DFT results

We ran r2SCAN on W dopant on the Si sublattice at the C-core Lomer dislocation (pure edge) in cubic SiC (F-43m) (Burgers vector 1/2⟨110⟩, line along ⟨110⟩, glide plane (001), core structure: 5/7 ring, one defect per 12.3 Å of line) (remark: this method missed its lab check in Si; may be much too strong, as the cell's other dislocations add to the shear; the crystal between the cell's cores is strongly sheared) and found that its dislocation binding energy of the defect with charge +1, positive if attractive is 1.13 eV, its dislocation binding energy of the defect with charge +2, positive if attractive is 0.81 eV and its dislocation binding energy of the defect with charge 0, positive if attractive is 1.69 eV.